According to v2-sregTM, a SnCo(10-10) slab [No. 194] (13.3 Å thick film) has an electronic DOS in a window of about ±0.2 eV centered on the Fermi energy of 0.949 states/eV per atom.

According to r2SCAN meta-GGA, a film with its surfaces parallel to the (001) planes of AgHfSc (thickness ≈ 12 Å, indexed as {001} in the underlying tetragonal cell) has an electronic DOS in a window of about ±0.2 eV centered on the Fermi energy of 1.462 states/eV per atom.

According to optPBE-vdW, an AlAuMgCa(001) slab [No. 12] (22.7 Å thick film) (remark: doubtful) has an electronic DOS in a window of about ±0.2 eV centered on the Fermi energy of 0.530 states/eV per atom.

At the SOGGA level, a SnCuPd4(010) slab [No. 12] (17.2 Å thick film) shows an electronic DOS in a window of about ±0.2 eV centered on the Fermi energy of 0.490 states/eV per atom.

At the OFR2 level, a Ga3Ag3Mg(10-11) slab [No. 148] (12.2 Å thick film) shows an electronic DOS in a window of about ±0.2 eV centered on the Fermi energy of 0.336 states/eV per atom.

According to DFT (PBEsol), a GaBa5(110) slab [No. 123] (11.7 Å thick film) has an electronic DOS in a window of about ±0.2 eV centered on the Fermi energy of 1.617 states/eV per atom.

At the HSE06 hybrid DFT level, the (010) surface of VPd5 [Cmmm] (5.7 Å film) shows an electronic DOS in a window of about ±0.2 eV centered on the Fermi energy of 0.369 states/eV per atom, a near-E_F spin polarization of 33.36 % and a largest single-site spin moment (m_max) of 1.916 μB.

According to HISS, an InTi2N(11-20) slab [No. 160] (7.6 Å thick film) has an electronic DOS in a window of about ±0.2 eV centered on the Fermi energy of 0.431 states/eV per atom.

According to rev-vdW-DF2, the (101) surface of SrCu4Sn2 [I4/mcm] (14.0 Å film) has an electronic DOS in a window of about ±0.2 eV centered on the Fermi energy of 0.363 states/eV per atom.

At the r2SCAN meta-GGA level, an InNiRhMg(110) slab [No. 216] (4.4 Å thick film) shows an electronic DOS in a window of about ±0.2 eV centered on the Fermi energy of 0.586 states/eV per atom.

According to HSE06 hybrid DFT, the (100) surface of Sc3FeC4 [Immm] (5.0 Å film) has an electronic DOS in a window of about ±0.2 eV centered on the Fermi energy of 0.236 states/eV per atom, a near-E_F spin polarization of 59.02 % and a largest single-site spin moment (m_max) of 3.025 μB.

At the HSE06 hybrid DFT level, a (10-11) film of Fe3SnGe (about 8 Å thick (on the ordered crystal's own axes), with Co for the outermost Fe) shows an electronic DOS in a window of about ±0.2 eV centered on the Fermi energy of 0.306 states/eV per atom, a near-E_F spin polarization of -1.73 % and a largest single-site spin moment (m_max) of 2.935 μB.